Crystal  Space group  Functional  Mean atomic volume [A^3/atom]
AuRh15(BO3)16  P-1  B3LYP  9.3
trigonal K$_2$Mg$_3$Mo$_6$O$_{16}$  P$\bar{3}$m1  DFT-r2SCAN  12.6
Sc2S3  Pnma  DFT-r2SCAN  18.4
orthorhombic Rb$_2$Ba$_2$HfNb$_2$O$_{10}$  Cmcm  DFT-r2SCAN  15.4
orthorhombic WOsIr$_2$  Pmmn  DFT-r2SCAN  14.4
LiNiSb  F-43m  r2SCAN+rVV10  16.6
monoclinic VFe$_3$B$_4$  P2$_1$/m  DFT-r2SCAN  8.4
tetragonal ThSn$_2$GeO$_8$  I$\bar{4}$2m  DFT-r2SCAN  12.3